## NaZnBO3 [C2/c]
HSE06@PBE results
theoretical smallest direct gap: 4.928 eV

## monoclinic Li5TaO5 [No. 12], -0.75% uniaxial strain along [100]
TPSS results
theoretical smallest direct gap: 3.984 eV

## rhombohedral Zr3Si3N8 [No. 166]
DFT-PBEsol results
theoretical smallest direct gap: 1.470 eV

## trigonal Pb3ZrHf2O9 [No. 164]
RPBE results
theoretical smallest direct gap: 2.508 eV

## orthorhombic GaB2N3 [No. 44], -0.8% biaxial strain in the (001) plane
HSE06@PBE results
theoretical smallest direct gap: 4.601 eV

## tetragonal LuAlO3 [No. 140]
HSE06@PBE results
theoretical smallest direct gap: 5.929 eV

## monoclinic HfPtSe4 [No. 10], +1% biaxial strain in the (100) plane
DFT (LDA) results
remark: doubtful: the gap is so narrow that the bands may be crossed or inverted
theoretical smallest direct gap: 0.500 eV

## cubic Hf3SnO8 [No. 215]
GLLB-SC results
theoretical smallest direct gap: 6.885 eV

## monoclinic Ge3SiO8 [No. 3], +4.5% shear strain between [001] and [010]
HSE06@PBE results
theoretical smallest direct gap: 3.885 eV

## rutile GeO2 [No. 136]
HSEsol results
theoretical smallest direct gap: 3.462 eV
observed: band gap 4.68 eV (rutile)

## monoclinic Cs3Bi7Se12 [No. 8], -1% uniaxial strain along [100]
DFT-PBEsol results
theoretical smallest direct gap: 0.535 eV

## Ni2AsBr [P-4m2], +1.2% uniaxial strain along [100]
AM05+U results
remark: doubtful: the gap is so narrow that the bands may be crossed or inverted
theoretical smallest direct gap: 0.253 eV